| crystal | space group | system | functional | net spin on all the Ga atoms [electrons] | net spin on all the Ge atoms [electrons] | net spin on all the N atoms [electrons] | net spin on all the O atoms [electrons] |
|---|---|---|---|---|---|---|---|
| β-Ga2O3 | C2/m | N_O–Ge_Ga pair, charge state +1, S = 1/2, at the Ga site coordinated by 4 O (mean bond length 1.84 Å) and the O site coordinated by 3 Ga (mean bond length 1.87 Å), approximately C1 symmetry | PBEsol on HSE06 geometries | -0.01 | 0.00 | 0.75 | 0.26 |